Simulation summary

Compound, Symmetry, Method, Calculated band gap [eV]
ordered Sn0.25Ge0.125Si0.625, Amm2, HSE06, 0.85